Calculated properties

formula; space group; functional; bulk modulus [GPa]
trigonal GST-147; -; r2SCAN+D4; 31
La₃PTe₂; Immm; r2SCAN meta-GGA; 62
Na8HfSi6O18; R-3m; r2SCAN meta-GGA; 111
ScZnCsS₃; Cmcm; r2SCAN+rVV10; 38
KLaS2; R-3m; r2SCAN+rVV10; 42
zinc hydroxyfluoride (Zn(OH)F); Cmc2₁; r2SCAN meta-GGA; 75
BeLu₂O₄; Pnma; r2SCAN meta-GGA; 167
AlB2-type TiU₂; -; r2SCAN meta-GGA; 138
HgBi₂O₄; C2/m; r2SCAN+rVV10; 50
NaMn4CoBi4; C2/m; r2SCAN meta-GGA; 41
TaHf₉TlO₂₁; P-1; r2SCAN meta-GGA; 149
In7AlAs8; P213; r2SCAN+rVV10; 62
Al₄CuLi₃Si₈O₂₄; P2; r2SCAN meta-GGA; 150
Ti₅O₆; Cc; r2SCAN+U; 157
Al₃MoVSi; Pc; DFT (PBEsol); 154
SrZn4Se5; P213; r2SCAN+rVV10; 52